Relaxed structures from a DFT study of a neutral Sb atom on N's site in H-covered AlN(0001)-2×2 with N adatoms

They can include metastable forms, forms that only their symmetry keeps from distorting, and reference structures, such as a clean host or a free molecule. Many lattices were held, and may come from another functional. Learned potentials proposed many of the starting structures, and made any amorphous part.

A slab (60 Al, 3 B, 9 F, 15 H, 62 N and 1 Sb atoms), relaxed in r2SCAN+rVV10 with the first 45 atoms held:
150
Lattice="10.7519 0 0 -5.3759 9.3114 0 0 0 27.5" pbc="T T F"
F 0.502 0.077 6
F 2.504 1.078 6
F 7.746 1.948 6
F 5.878 3.181 6
F 7.88 4.182 6
F 2.37 5.052 6
F 0.502 6.285 6
F 2.504 7.286 6
F -3.006 8.156 6
B 1.792 0 6.457
B 7.168 3.104 6.457
B 1.792 6.208 6.457
H 7.168 0 6.987
H -0.896 1.552 6.987
H 4.48 1.552 6.987
H 1.792 3.104 6.987
H -0.896 4.656 6.987
H 4.48 4.656 6.987
H -3.584 6.208 6.987
H -0.896 7.76 6.987
H 4.48 7.76 6.987
N 1.792 0 7.997
N 7.168 0 7.997
N -0.896 1.552 7.997
N 4.48 1.552 7.997
N 1.792 3.104 7.997
N 7.168 3.104 7.997
N -0.896 4.656 7.997
N 4.48 4.656 7.997
N -3.584 6.208 7.997
N 1.792 6.208 7.997
N -0.896 7.76 7.997
N 4.48 7.76 7.997
Al 3.584 0 8.585
Al 8.96 0 8.585
Al 0.896 1.552 8.585
Al 6.272 1.552 8.585
Al -1.792 3.104 8.585
Al 3.584 3.104 8.585
Al 0.896 4.656 8.585
Al 6.272 4.656 8.585
Al -1.792 6.208 8.585
Al 3.584 6.208 8.585
Al -4.48 7.76 8.585
Al 0.896 7.76 8.585
N 0.862 1.513 10.424
N 3.642 3.102 10.41
N 0.859 4.699 10.416
N 3.582 0.017 10.5
N 6.282 1.549 10.483
N -1.768 3.105 10.5
N 6.278 4.658 10.491
N -1.797 6.223 10.476
N 3.58 6.19 10.502
N 6.256 7.747 10.483
N 0.881 7.774 10.491
N 3.582 9.299 10.476
Al 1.792 3.108 10.75
Al 7.17 0.002 11.11
Al 9.848 1.539 11.134
Al 4.498 1.557 11.129
Al 7.184 3.101 11.108
Al 4.49 4.649 11.141
Al -0.9 4.673 11.129
Al -3.587 6.213 11.11
Al 1.778 6.213 11.121
Al 4.471 7.744 11.123
Al -0.907 7.775 11.127
Al -3.595 9.299 11.115
N 7.18 0.006 13
N 4.611 1.51 13.024
N 9.747 1.468 13.036
N 7.211 3.099 13.022
N -1 4.75 13.023
N 4.598 4.694 13.042
N -3.584 6.221 13
N 1.765 6.33 13.032
N 4.46 7.728 13.02
N -0.923 7.794 13.031
N -3.603 9.177 13.026
Sb 1.817 3.143 13.098
Al 6.365 4.676 13.621
Al 0.868 7.849 13.621
Al 3.573 0.05 13.668
Al 6.361 1.532 13.654
Al -1.748 3.121 13.669
Al 3.568 6.184 13.672
Al -1.855 6.274 13.659
Al 6.228 7.678 13.661
Al 3.533 9.232 13.666
Al 0.687 1.188 13.776
Al 4.047 3.083 13.863
Al 0.648 5.047 13.856
N 6.295 4.661 15.493
N 0.888 7.783 15.492
N 3.594 0.04 15.578
N 0.846 1.467 15.599
N 6.274 1.554 15.562
N -1.765 3.134 15.578
N -1.793 6.21 15.565
N 3.59 6.221 15.586
N 6.237 7.744 15.57
N 3.586 9.274 15.574
N 3.71 3.082 15.708
N 0.813 4.755 15.703
Al 1.789 3.1 16.049
Al 7.173 3.119 16.136
Al 7.163 6.201 16.145
Al -0.887 7.773 16.135
Al 1.787 9.305 16.146
Al 9.834 1.544 16.18
Al 4.534 4.689 16.198
Al 1.792 6.271 16.198
Al -3.581 9.289 16.18
Al 4.477 7.756 16.305
Al 4.52 1.527 16.367
Al -0.938 4.678 16.366
N 1.782 3.09 17.92
N 1.788 0.025 18.015
N -0.874 1.562 18.015
N 7.152 3.14 17.983
N 4.542 4.693 18.035
N 7.159 6.189 17.987
N 1.791 6.281 18.034
N -0.859 7.765 17.982
N 1.777 9.295 17.988
N 4.493 1.544 18.453
N -0.911 4.664 18.453
N 4.486 7.773 18.462
Al 0.909 1.577 18.582
Al 6.299 4.666 18.642
Al 0.89 7.789 18.642
Al 3.487 3.272 18.713
Al 1.088 4.657 18.715
Al 8.866 0.169 18.768
Al 6.462 1.561 18.762
Al 8.859 2.949 18.774
Al 3.498 6.061 18.793
Al -1.881 6.378 18.761
Al -4.288 7.763 18.769
Al -1.877 9.148 18.774
N 2.674 4.634 19.925
N 8.049 1.56 19.953
N -2.675 7.752 19.953
H 0.938 1.627 20.216
H 6.366 4.662 20.27
H 0.853 7.845 20.27
H 2.65 4.59 20.938
H 8.035 1.561 20.967
H -2.666 7.739 20.967
